First-principles data

methylated a-SiO₂ (SiOCH model) with 2.8 Si-CH₃ and 1.4 OH per nm², reaction imidazole → N2C3H3* + H* (by N-H scission, opening one of the surface's Si-O bonds), 1.45 nm² supercell by r2SCAN+rVV10 (remark: one patch of a glass that a learned potential made; the slab may have a lower form) → bond distance of the new H-O bond in the final state 0.97 Å, bond distance of the new N-Si bond in the final state 1.78 Å